Formula & Space group & System & Method & Remark & Calculated band gap [eV] \\
\hline
Pt7Cu & Fm-3m & +3% biaxial strain in the (001) plane, other dimensions held & HSE06 & - & 0.0 \\
PbFe4As10O22 & P-1 & - & HSE06 & not the ground state & 2.5 \\
Bi2TeO6 & Cmce & - & HSE06 & - & 2.8 \\
tetragonal FeIn5 & I4/mcm, No. 140 & - & HSE12 & - & 0.0 \\
orthorhombic NiPd4In & Cmmm, No. 65 & under 1.5 GPa & HSE06 & - & 0.0 \\
monoclinic Nb2CrMn3Ir6 & C2/m, No. 12 & - & PBEsol+DMFT & - & 0.0 \\
monoclinic Se2O & C2, No. 5 & - & HSE06+D3 & doubtful: it relaxed to a cell whose proportions differ from the given one's by over 8% & 2.3 \\
tetragonal IrPtPd4Au2 & I4/mmm, No. 139 & - & PBEsol+DMFT & - & 0.0 \\